| crystal | system | method | remark | initial-state Ga 1s core-level binding energy shift relative to the Ga average in the defect-free film [eV] | defect-induced initial-state shift in the Ga 1s binding energy of the same atom [eV] |
|---|---|---|---|---|---|
| a-InGaZnO4 obtained at a quenching rate of 270 K ps⁻¹ | Ga atom (bonded to 4 O; 3.15 Å from the defect) at an O vacancy holding one H (charge -1; as H on metal; the missing O was bonded to 2 In and 1 Ga; nearest metals In at 1.8 Å, Ga at 2.1 Å, In at 2.4 Å, In at 3.5 Å and Ga at 3.5 Å) | r²SCAN | not checked against measurements; a learned potential made the glass; it may ionize in a larger cell; metals trap two of the electrons, and in HSE06 such forms are almost never as stable as charge +1; without the cell's charged background, about 0.2 eV higher per unit of positive charge; with the core hole its sign may differ | 0.53 | -0.07 |
| Ga2O3 with an amorphous structure | Ga atom (bonded to 4 O; 3.64 Å from the defect) at an O vacancy holding one H (charge +1; as H on metal; the missing O was bonded to 4 Ga; nearest metals Ga at 1.8 Å, Ga at 2.1 Å, Ga at 2.2 Å, Ga at 2.3 Å and Ga at 3.4 Å) | r²SCAN | not checked against measurements; a learned potential made the glass; without the cell's charged background, about 0.2 eV higher per unit of positive charge; with the core hole its sign may differ | 0.17 | 0.06 |